DFT results

Task: estimate the PBEsol result for Ru3AuAl4 [Pmmm].
Answer: ρ(300 K) 4.3 micro-ohm cm

Q: What does r2SCAN give for Mg2Sc3Ag [P4/mmm]?
A: The ρ(300 K) is 30.8 micro-ohm cm.

Q: What does PBEsol give for hexagonal Ti$_4$C$_2$GeAl [P$\bar{6}$m2]?
A: The ρ(300 K) is 17.0 micro-ohm cm.

Q: What does r2SCAN give for orthorhombic HfTa$_2$C$_3$ [Immm]?
A: The ρ(300 K) is 18.5 micro-ohm cm.

Task: estimate the PBEsol result for orthorhombic RhLa$_2$Ge [Amm2] (remark: doubtful).
Answer: ρ(300 K) 214.1 micro-ohm cm

Task: estimate the r2SCAN result for tetragonal Al$_4$Ag$_2$MoNb [P$\bar{4}$m2] (lattice parameters set to NbMoCu$_2$Al$_4$ values).
Answer: ρ(300 K) 40.0 micro-ohm cm

Task: estimate the PBEsol result for tetragonal Co$_2$ScBSi [I4mm].
Answer: ρ(300 K) 9.9 micro-ohm cm

Task: estimate the r2SCAN result for cubic GaIr$_7$ [Fm$\bar{3}$m].
Answer: ρ(300 K) 9.2 micro-ohm cm

Q: What does r2SCAN give for ScHfRuCu [F-43m]?
A: The ρ(300 K) is 14.3 micro-ohm cm.

Task: estimate the PBEsol result for tetragonal CuCaBa [P4/nmm] (lattice parameters set to BaCaZn values).
Answer: ρ(300 K) 48.3 micro-ohm cm

Task: estimate the r2SCAN result for cubic AlGaPtRu [F$\bar{4}$3m].
Answer: ρ(300 K) 9.6 micro-ohm cm

Q: What does PBEsol give for Li2PtSb [F-43m]?
A: The ρ(300 K) is 16.2 micro-ohm cm.

Q: What does PBEsol give for orthorhombic LiSr$_2$Si [Amm2] (lattice parameters set to Sr$_2$CuSi values)?
A: The ρ(300 K) is 100.4 micro-ohm cm.

Task: estimate the PBEsol result for tetragonal ZnPdCa$_4$ [P4/mmm].
Answer: ρ(300 K) 16.8 micro-ohm cm

Q: What does PBEsol give for tetragonal ZnAu$_2$Ti [P4/mmm]?
A: The ρ(300 K) is 17.5 micro-ohm cm.

Task: estimate the r2SCAN result for V3Ir [Fm-3m].
Answer: ρ(300 K) 28.9 micro-ohm cm